First-principles data

In4As2NSb (Pm, #6) / DFT-PBE (remark: doubtful: the cell and its end members may not have kept one structure) / In4As3Sb–In4N3Sb mixing energy (Pmm2 endmembers as reference): 68.75 meV/atom
In4AsN2Sb (Pmm2, #25) / PBEsol+D3(BJ) (remark: doubtful: it includes the strain energy of another functional's geometry) / In4As3Sb–In4N3Sb mixing energy (Pmm2 endmembers as reference): 130.2 meV/atom